First-principles data

* perovskite SrHfO3 with 2 substitutional Er_Hf and 1 V_O in 8 formula units, lowest arrangement found, stress-free, space group Pm: r2SCAN+rVV10 (remark: not checked against measurements) effective coordination number of Hf 6, largest deviation of Hf from its ideal lattice site 0.04 Å, average Er bond length 2.137 Å, shortest Er–ligand distance 2.030 Å, effective coordination number of Er 4.9, largest deviation of Er from its ideal lattice site 0.12 Å
* 2H-aluminum nitride, nickel on the aluminum site (Ni(Al)), charge +1, spin 1, about C3v symmetry, nucleus: N with 4 Al at 1.89 to 1.90 Å, 4.76 Å from the atom with the most spin, mean of 3 alike: DD-PBE0 on HSE06 geometries (remark: may be spin-contaminated) ¹⁴N isotropic hyperfine coupling constant -0.23 MHz, dipolar hyperfine coupling T of ¹⁴N (A∥ = A_iso + 2T) -0.60 MHz, CQ(¹⁴N) 0.43 MHz, spin density integrated over the atom's Voronoi cell -0.023 electrons
* In-Ga-Zn oxide (amorphous, 1:3:6 metal atomic ratio), O atom (bonded to 2 Ga and 1 Zn; 3.81 Å from the defect) at an O vacancy (charge +2; the missing O was bonded to 4 Zn; nearest metals Zn at 2.4 Å, Zn at 2.8 Å, Zn at 3.0 Å, Zn at 3.1 Å and Ga at 3.6 Å): HSE06 on r2SCAN geometries (remark: such values missed their lab check; a learned potential made the glass; includes a lasting rearrangement of the glass) ¹⁷O QCC (C_Q) 5.38 MHz
* hexagonal lanthanum oxide (space group P-3m1, #164), pair made of hafnium on the lanthanum site and a lanthanum vacancy defect (Hf(La)–Vac(La)), charge -3, spin 1/2, about C1 symmetry, nucleus: La with 7 O at 2.32 to 2.90 Å, 3.75 Å from the atom with the most spin: PBEsol on HSE06 geometries (remark: not fully relaxed; probably depends on the cell's size; the isotropic part lacks core polarization) isotropic HFCC for lanthanum-139 40.3 MHz, b(¹³⁹La) (A∥ = a_iso + 2b) 5.59 MHz
* monoclinic hafnium oxide (space group P2_1/c, #14), pair made of barium on the hafnium site and a fluorine interstitial (Ba(Hf)–F(i)), charge 0, spin 1/2, about C1 symmetry, nucleus: Hf with 7 O at 2.05 to 2.19 Å, 2.08 Å from the atom with the most spin: DFT-HSE06 (remark: a lower, rearranged state exists; the isotropic part lacks core polarization) A_iso(¹⁷⁷Hf) -25.1 MHz, axial part (A∥ − A_iso)/2 of the ¹⁷⁷Hf hyperfine tensor 0.63 MHz
* α-quartz SiO2 (space group P3221), B on Si's site next to Hf on Si's site, charge 0, spin 1/2, about C1 symmetry, nucleus: O with 1 B at 1.48 Å and 1 Hf at 2.03 Å, with the most spin: DFT-HSE06 ¹⁷O principal hyperfine coupling constant (smallest in magnitude) 32.8 MHz, intermediate-magnitude principal value of the ¹⁷O hyperfine tensor 33.3 MHz, largest-magnitude principal value of the ¹⁷O hyperfine tensor -237 MHz, core-polarization contribution to the ¹⁷O isotropic hyperfine coupling constant 76.1 MHz
* monoclinic ZrO2 (space group P21/c), F on O's site next to Ge on Zr's site, charge 0, spin 1/2, on the O site with 3 Zr at a mean 2.09 Å, about C1 symmetry, nucleus: Zr with 7 O at 2.06 to 2.28 Å, 3.74 Å from the atom with the most spin: DFT-HSE06 (remark: this charge is never the stable one; the isotropic part is numerically unsure by about 3 MHz; the isotropic part lacks core polarization) A(⁹¹Zr) principal value (smallest in magnitude) -3.01 MHz, intermediate-magnitude principal value of the ⁹¹Zr hyperfine tensor -3.36 MHz, zirconium-91 principal hyperfine coupling (largest in magnitude) -5.18 MHz
* bond-breaking step RhCl3* → RhCl2* + chlorine adatom on rhodium (111) with a preadsorbed CH3 density of 7.0 nm⁻², 1.01 nm² cell: harmonic transition-state theory on optB88-vdW//rev-vdW-DF2 (remark: the same calculation in rev-vdW-DF2 missed its lab check on clean surfaces' barriers; the saddle has no imaginary mode on a rigid slab; may be too fast, as any rise to the separated fragments isn't counted) base-10 logarithm of the forward reaction rate constant in s⁻¹ at 200 °C 6.0, base-10 logarithm of the forward reaction rate constant in s⁻¹ at 300 °C 7.0, base-10 logarithm of the forward reaction rate constant in s⁻¹ at 400 °C 7.8, base-10 logarithm of the reaction probability per incident gas molecule at 300 °C, if not blocked by the layer 0.0